| Compound | System | Functional | Remark | Base-10 logarithm of the ZPE-inclusive rate prefactor in s⁻¹ at 900 °C |
|---|---|---|---|---|
| non-crystalline As₂Se₃ | reaction As-As + H2 → As-H + H-As of one molecule with one As-As bond, typical homopolar bond of 2.54 Å, target As with 2 Se and 1 As neighbours, departing As with 2 Se and 1 As making 86° and 96° with the bond | transition-state theory on r2SCAN+rVV10 | not checked against measurements; a learned potential made the glass; no tunnelling or back reaction | 11.9 |